Simulation summary

monoclinic Rb₂SnSeTe (P2₁/m, monoclinic) by DFT (r2SCAN) → directionally averaged hole effective mass (harmonic mean) 0.485 m0, median photon energy of the optical transitions 3.647 eV
triclinic C₁₄H₁₂O₈S₄ (P-1, triclinic), 3 GPa by r2SCAN+D3(BJ) → directionally averaged hole effective mass (harmonic mean) 2.246 m0
monoclinic OsAsSe (P2₁/c, monoclinic) by DFT (r2SCAN) → directionally averaged hole effective mass (harmonic mean) 1.222 m0
Sc2SiO5 (Pnma) by LAK (remark: doubtful) → directionally averaged hole effective mass (harmonic mean) 4.517 m0
orthorhombic Cs₃Na₆SbAs₂O₁₂ (I222, orthorhombic) by DFT (PBEsol) (remark: doubtful) → directionally averaged hole effective mass (harmonic mean) 2.128 m0
tetragonal YLuTa₂O₈ (I-4, tetragonal) by DFT (r2SCAN) → directionally averaged hole effective mass (harmonic mean) 2.042 m0
trigonal Bi₄Sb₂Se₃ (P-3m1, trigonal) by GLLB-SC → directionally averaged hole effective mass (harmonic mean) 0.194 m0
hexagonal xenon (Xe) (P6₃/mmc, hexagonal), 4.5 GPa by r2SCAN+D3(BJ)-ATM+SOC → directionally averaged hole effective mass (harmonic mean) 0.777 m0
orthorhombic CN (Pnnm, orthorhombic), 16 GPa by DFT (LDA) → directionally averaged hole effective mass (harmonic mean) 0.718 m0
monoclinic Bi₄SSeTe₄ (Cm, monoclinic) by MS1 → directionally averaged hole effective mass (harmonic mean) 0.278 m0
trigonal PbNi₂Br₆ (P-31m, trigonal) by hybrid DFT (HSE06) → directionally averaged hole effective mass (harmonic mean) 2.682 m0, highest spin moment of any atom 1.649 μB
defect chalcopyrite mercury gallium selenide, uniaxial [001] strain of +3% by AM05 → directionally averaged hole effective mass (harmonic mean) 0.244 m0
ScAgCr2O8 (I-4m2), at 12 GPa by DFT (PBEsol) (remark: doubtful: the gap is so narrow that the bands may be inverted) → directionally averaged hole effective mass (harmonic mean) 1.643 m0
rhombohedral SrCdS₂O₈ (R-3, rhombohedral), fixed SrMgS₂O₈ cell by DFT (PBEsol) (remark: doubtful) → directionally averaged hole effective mass (harmonic mean) 2.808 m0
triclinic Sc₂Si₄O₁₁ (P-1, triclinic), 1.5 GPa by r2SCAN+rVV10 (remark: doubtful) → directionally averaged hole effective mass (harmonic mean) 5.580 m0
orthorhombic Mg₂HgSSe₂ (Cmc2₁, orthorhombic) by DFT (r2SCAN) → directionally averaged hole effective mass (harmonic mean) 0.510 m0
tetragonal Sr₄Zr₃O₁₀ (I4/mmm, tetragonal), uniaxial [100] strain of +3% by DFT (PBEsol) → directionally averaged hole effective mass (harmonic mean) 1.504 m0, strain-induced change in total energy 9.905 meV per atom, stress along the uniaxial loading direction (positive for tension) 7.135 GPa
rhombohedral KBa₂O₆I (R-3, rhombohedral), +1.6% [11-20] uniaxial strain, lateral dimensions fixed by DFT (r2SCAN) (remark: doubtful) → directionally averaged hole effective mass (harmonic mean) 2.569 m0
cubic Cs₃RbCl₄ (Im-3m, cubic) by DFT (PBEsol) → directionally averaged hole effective mass (harmonic mean) 1.230 m0, GH 11.00 GPa, Hill Young's modulus EH 27.65 GPa, elastic stiffness c11 38.77 GPa, elastic stiffness c12 8.94 GPa
monoclinic SnH₂F₂ (C2/c, monoclinic), 1 GPa by rev-vdW-DF2 → directionally averaged hole effective mass (harmonic mean) 1.046 m0
monoclinic Sr₂CuN₂O₈ (C2/m, monoclinic) by DFT (r2SCAN) → directionally averaged hole effective mass (harmonic mean) 1.464 m0, highest spin moment of any atom 0.609 μB, median photon energy of the optical transitions 10.16 eV
trigonal ZnMnF₆ (P312, trigonal) by WC (remark: doubtful) → directionally averaged hole effective mass (harmonic mean) 5.731 m0
monoclinic Mg₄CdZnS₆ (P2/m, monoclinic), 4 GPa by DFT (PBEsol) → directionally averaged hole effective mass (harmonic mean) 0.708 m0
orthorhombic Al₄ZrGeS₁₀ (Amm2, orthorhombic) by TASK → directionally averaged hole effective mass (harmonic mean) 0.568 m0